Calculated properties

Formula  Space group  System  Functional  Remark  Result
Mg-doped polar orthorhombic Hf<sub>0.5</sub>Zr<sub>0.5</sub>O<sub>2</sub> (Pca2₁) with Mg on 3.12% of cation sites and charge-compensating vacancies on 1.56% of O sites  -  (111) film, -3% biaxial strain, one Zr<sub>16</sub>Hf<sub>15</sub>MgO<sub>63</sub> SQS  r2SCAN+rVV10  -  mass density 8.271 g/cm³; effective phonon frequency of the polar modes 317 cm^-1
CC(O)O adsorbed on the Rh (211) facet  -  -  rev-vdW-DF2  -  nearest surface Rh distance from adsorbate C 1.95 angstrom; nearest surface Rh distance from adsorbate O 2.12 angstrom; carbon–carbon bond length in the adsorbate 1.48 angstrom; longest C-O bond length in the adsorbate 1.38 angstrom
polar orthorhombic (Pca21) Hf0.5Zr0.5O2 with S on 6.25% of the anion sites  -  at zero stress, single quasirandom Hf<sub>16</sub>Zr<sub>16</sub>O<sub>60</sub>S<sub>4</sub> supercell without domain walls, tensor axes: 1 long axis, 3 along P (P = 0 in fluorite)  HSE06 hybrid DFT  not checked against measurements  33 component of the piezoelectric strain tensor d -3.1 pm/V; 31 component of the piezoelectric strain tensor d -2.1 pm/V; 32 component of the piezoelectric strain tensor d -2.3 pm/V; 15 component of the piezoelectric strain tensor d -1.8 pm/V; 24 component of the piezoelectric strain tensor d 12.4 pm/V; thin-film piezoelectric coefficient d33,f along c, substrate-clamped -4.62 pm/V
wurtzite-structure GaN with 8.33% of its cation sites occupied by Y  -  (0001) film, +3% biaxial strain, one Ga<sub>44</sub>Y<sub>4</sub>N<sub>48</sub> SQS  r2SCAN+rVV10  -  mass density 5.779 g/cm³; effective polar optical phonon frequency in the plane normal to c 491 cm^-1; effective polar optical phonon frequency parallel to the c axis 467 cm^-1
gas-phase dissociative electron attachment e⁻ + Pd(acac) → Pd⁻ + acac  -  acac: acetylacetonato  ωB97M-V//ωB97X-D3(BJ)  not checked against measurements  0 K thermochemical limit for the reaction 2.18 eV
a single Ru adatom on Co(0001) with Ti in a quarter of its top layer  -  -  RPBE  not checked against measurements; the added element's arrangement is assumed  surface migration energy by the hopping mechanism, easiest direction 0.570 eV; exchange diffusion barrier with a surface atom 1.123 eV
gas-phase dissociation Ge(allyl)Cl3⁺ → GeCl3 + allyl⁺  -  -  ωB97M-V//ωB97X-D3(BJ)  not checked against measurements  E<sub>diss</sub> at 0 K 1.41 eV
aqueous-phase reaction between H<sub>2</sub>O<sub>2</sub> and Ge(OH)<sub>3</sub>(NHGe(OH)<sub>3</sub>) producing Ge(OH)<sub>3</sub>(OOH) and Ge(OH)<sub>3</sub>(NH<sub>2</sub>)  -  in pure water, 1 M undissociated molecules, continuum solvation only  ωB97M-V/SMD//B3LYP-D4  checked against only a few measurements  change in Gibbs energy on reaction at 25 °C -1.3 kJ/mol; electronic energy of reaction 10.8 kJ/mol
electron-impact fragmentation of SiH<sub>2</sub>F<sub>2</sub> gas into the cation SiHF<sub>2</sub>⁺ and the atomic anion H⁻  -  -  r2SCAN-D4//ωB97X-D3(BJ)  not checked against measurements  0 K thermochemical limit for the reaction 11.73 eV
bare Pt(111)  -  full inhibitor layer of butanal (bound by butanal → C4H7O* + ½ H2), 1.67 nm² cell, 5.4 molecules per nm²  r2SCAN+rVV10  -  work function 4.07 eV
hole-induced peroxide defect (self-trapped holes, net charge +2) in amorphous In-Ga-Zn oxide of atomic ratio In:Ga:Zn = 2:3:1  -  on atoms within a few Å of an O site at the VBM, initially bonded to Zn (1.92 Å), Zn (1.94 Å) and In (2.02 Å)  HISS  a learned potential made the glass; not checked against measurements, and a related check on crystals missed; a single hole may be bound too weakly; one site in one model  correlation energy U -0.27 eV
oxygen vacancy near the a-Al<sub>2</sub>O<sub>3</sub>/a-InGaZn<sub>4</sub>O<sub>7</sub> interface  -  2.1 Å into the amorphous Al2O3 from interface 2, total charge +2, reaction: H in the O vacancy + H on a nearby anion → the vacancy + H2  r2SCAN meta-GGA  one path at one site in one model; not checked against measurements  ΔE‡ (forward) 1.41 eV
NbAs  I4<sub>1</sub>md  self-supporting film (orientation (001), thickness 1.18 nm), non-symmetric slab, 8 layers of atoms, niobium-terminated upper face decorated with ordered nitrogen adatoms at an areal density of 8.3 nm⁻²  r2SCAN meta-GGA  -  relaxed interlayer distance between layers 1 and 2 from the top 1.217 angstrom; relaxed interlayer distance between layers 2 and 3 from the top 1.919 angstrom; relaxed interlayer distance between layers 3 and 4 from the top 0.986 angstrom
the aqueous cleavage of the Ge-O bond of Ge(OGeH3)(OH)2-OGeH3 (a cluster model of GeO2) by water  -  3 further explicit waters, in pure water, an alternative to the lowest path found, associative path  r2SCAN-D4/SMD//B3LYP-D4  this method missed its lab check  Gibbs free energy barrier at 25 °C (largest rise from the reactants or any preceding minimum) 46.4 kJ/mol
wurtzite GaN  P63mc  interstitial Fe, charge +1, spin 3/2, about C3v symmetry, nucleus: Fe with 3 N at 2.11 Å and 6 Ga at 2.29 to 2.53 Å, part of the defect and with the most spin  r2SCAN on HSE06 geometries  transition-metal guests' couplings missed their lab check; the orbital term is left out, and may be large  A<sub>iso</sub>(⁵⁷Fe) -12.6 MHz; iron-57 axial hyperfine constant (A∥ − A<sub>iso</sub>)/2 1.35 MHz
rutile TiO<sub>2</sub> with 1 Pb_Ti and 1 V_O per 8-f.u. cell  -  most stable of the configurations tested, unstressed, monoclinic Cm, axes as in ideal rutile with a ≤ b  DFT-LDA  not checked against measurements; the rutile cell is partly reconstructed; undoped rutile TiO2 comes out much too soft; includes local shifts around the defects  polar displacement parallel to a averaged over titanium sites 0.002 angstrom; avg. Ti polar shift ∥ b 0.002 angstrom; avg. Ti polar shift ∥ c 0.102 angstrom